Simulation summary

HSE06 gives HgAl2Ga2Sb4Te (Pm, No. 6) a formation energy from the elements of -0.26 eV per atom.

PBEsol predicts that BaCaMgMoO6 (F-43m) has a formation energy from the elements of -2.71 eV per atom.

rev-vdW-DF2 predicts that Sr2PdAuIn4 (Amm2, No. 38) (remark: doubtful: it includes the strain energy of another functional's geometry) has a formation energy from the elements of -0.57 eV per atom.

HSE06 predicts that MgSc2Fe (P4/mmm, No. 123) (remark: doubtful: it includes the strain energy of another functional's geometry) has a formation energy from the elements of 0.04 eV per atom.